Task: estimate the DFT-r2SCAN result for interstitially incorporated Mo in amorphous Nb2O5 (charge state 0, ground-state site in each structural model, averaged over models) (remark: this method missed its lab check; a learned potential made the glass).
Answer: minimum interatomic distance to Mo 2.03 Å